Calculated properties

At the r2SCAN level, Ge substituting for Cu at the Σ5 (310)[001] symmetric tilt grain boundary in fcc Cu (one Ge atom per 0.20 nm² of boundary, pulled along its normal at 0 K with the lateral lattice held, 40-site bicrystal 3.6 Å across at its narrowest with boundaries 12 Å apart) shows a mean lateral stress (at the highest normal stress, tension positive) of 9.1 GPa and a shear stress on the boundary plane (at the highest normal stress) of 0.0 GPa.
At the r2SCAN level, a perfect crystal of C11b MoSi2 (pulled normal to (103) at 0 K with the lateral lattice held and no shear, in its smallest cell, which allows no slip) shows a mean lateral stress (at the highest normal stress, tension positive) of 8.4 GPa.